Simulation summary

We ran GGA-PBEsol on La8Ge3Se5 (R-3m, rhombohedral) and found that its electronic DOS in a window of about ±0.4 eV centered on the Fermi energy is 0.343 states/eV per atom.
When Pt2Pd6Rh (Immm, orthorhombic) is calculated with PET-OMat-S (machine-learned potential), the formation energy from the elements is 0.00 eV atom⁻¹.
We ran r²SCAN on Ir3V (Pm-3m, cubic) and found that its electronic DOS in a window of about ±0.2 eV centered on the Fermi energy is 0.484 states/eV per atom and its mean magnitude of the group velocity on the Fermi surface is 5.198 10⁵ m/s.
We ran r2SCAN+D3(BJ) on a neutral In interstitial in La4InTe3 (I4/mmm) (32-atom cell, from the pure elements) and found that its defect formation enthalpy ΔH_f is 2.69 eV.
When the neutral O vacancy in BaP2O4H4 (Ccce, orthorhombic) (44-atom host supercell, chemical potentials taken from the elemental phases) is calculated with rVV10 (remark: doubtful: the cell isn't fully relaxed), the defect formation enthalpy ΔH_f is 4.27 eV.
We ran DD-r2SCANH on Sr2BN2F (Pnma, orthorhombic) and found that its theoretical width of the largest electronic gap close to E_F is 5.048 eV and its theoretical HOMO-LUMO energy gap ΔE_HL is 5.048 eV.
When the neutral In vacancy (site 2 of 2) in BiIn3Au12 (Amm2, orthorhombic) (32-atom simulation cell) is calculated with HSE, the electronic DOS in a window of about ±0.4 eV centered on the Fermi energy is 0.244 states/eV per atom.
When a Cl substitutional on Te (site 6 of 6) in Zn2HgCd3Te6 (P1, triclinic) (substitution level 1/18) is calculated with HSE, the theoretical width of the largest electronic gap close to E_F is 1.266 eV and the theoretical HOMO-LUMO energy gap ΔE_HL is 0.000 eV.
When an Al substitutional on In (next to 2 As, 1 P and 1 Sb) in In8PAs6Sb (Fmm2, orthorhombic) (substitution level 1/16) is calculated with r2SCAN+SOC, the theoretical HOMO-LUMO energy gap ΔE_HL is 0.137 eV.
We ran HSE on Ge3Si7 (I-4m2, tetragonal) and found that its theoretical width of the largest electronic gap close to E_F is 0.948 eV and its theoretical HOMO-LUMO energy gap ΔE_HL is 0.948 eV. In the lab, Si0.70Ge0.30 (alloy, amorphous) shows an optical gap of 1.5 eV (film, hydrogenated amorphous alloy).
When a neutral Te-on-Si antisite in Cu2ZnSiSe2Te2 (Fmm2) (32-atom cell) is calculated with PBE0, the theoretical width of the largest electronic gap close to E_F is 1.499 eV and the theoretical HOMO-LUMO energy gap ΔE_HL is 1.499 eV.
We ran HSE on an I substitutional on Te (site 3 of 4) in Mo3TiTe8 (Pmm2, orthorhombic) (substitution level 1/16) (remark: doubtful: it includes the strain energy of another functional's geometry) and found that its substitution energy E_sub is -0.36 eV.